Computed values

| compound | space group | system | method | result |
|---|---|---|---|---|
| GaAlNAs | P3m1 | - | RPBE | density of states within about 0.2 eV of the Fermi level 0.138 states/eV per atom |
| TaH2 | Fm-3m | - | GGA-PBEsol | density of states within about 0.2 eV of the Fermi level 0.359 states/eV per atom; mean Fermi velocity 5.468 10⁵ m/s |
| Ag5CdSn2 | Pmm2 | -1% uniaxial strain along [100] | vdW-DF-cx | density of states within about 0.2 eV of the Fermi level 0.245 states/eV per atom; energy relative to the unstrained cell 0.273 meV/atom; uniaxial stress, positive in tension -0.729 GPa |
| HfSn2 | P6222 | +1.2% biaxial strain in the (0001) plane | GGA-PBE | density of states within about 0.2 eV of the Fermi level 0.426 states/eV per atom; mean in-plane stress, positive in tension 2.251 GPa |